First-principles data

formula	space group	method	result	lab value
GaNiPt$_{2}$	#139	r2SCAN meta-GGA	mass density 15.59 g cm⁻³; energy above the convex hull of competing phases 15 meV per atom; cohesive energy (E$_{coh}$) 5.17 eV/atom; total DOS at the Fermi energy 0.48 per eV per atom	-
VCrCu$_{2}$O$_{4}$	#10	r2SCAN meta-GGA	net spin moment 0.00 μB per atom	-
CaF$_{2}$	#141	r2SCAN meta-GGA	mass density 2.40 g cm⁻³; energy above the convex hull of competing phases 115 meV per atom; cohesive energy (E$_{coh}$) 5.41 eV/atom	CaF2 (CaF2 type, Fm-3m): density 3.18 g/cm³; CaF2 (Fm-3m): cohesive energy 1548 kJ/mol, or 5.348 eV per atom (enthalpy of atomization)
CuV$_{7}$K$_{4}$As$_{8}$	#5	r2SCAN meta-GGA	net spin moment 0.40 μB per atom	-
Mn$_{2}$Ca$_{2}$As$_{2}$PH	#63	r2SCAN meta-GGA	mass density 3.80 g cm⁻³; energy above the convex hull of competing phases 49 meV per atom; cohesive energy (E$_{coh}$) 3.63 eV/atom	-
La2PNSe4	P21	r2SCAN+rVV10	ΔE$_{f}$ -1.53 eV/atom	-
CrMg$_{5}$As$_{4}$	#164	r2SCAN+rVV10	V/N 20.6 Å3/atom	-
(1 3 0) B$_{4}$C surface	#36	r2SCAN meta-GGA	E$_{vac}$ − E$_{VBM}$ 5.65 eV	-